Calculations on a bromine-for-sulfur substitution (BrS) (site 5 of 5) in ordered ZrS1.25Se0.25Te0.5 (space group Pm, No. 6) (on 1 of 15 sublattice sites) with r²SCAN-L (remark: doubtful: it includes the strain energy of another functional's geometry) yield an energy of substitution of 0.20 eV.

Calculations on a germanium-for-indium substitution (GeIn) (site 1 of 2) in ordered In0.25Ga0.375Al0.375P (space group Pm, No. 6) (on 1 of 4 sublattice sites) with HSE06 yield an energy of substitution of 1.47 eV.